DFT results

r2SCAN predicts that Rh2AuZn8 (C2/m) has an ε$_2$ at 0.5 eV excluding the intraband (Drude) term of 58, an ε$_2$ at 0.75 eV excluding the intraband (Drude) term of 50, an ε$_2$ at 1 eV excluding the intraband (Drude) term of 45, an ε$_2$ at 1.25 eV excluding the intraband (Drude) term of 31, an ε$_2$ at 1.5 eV excluding the intraband (Drude) term of 22 and an ε$_2$ at 2 eV excluding the intraband (Drude) term of 17.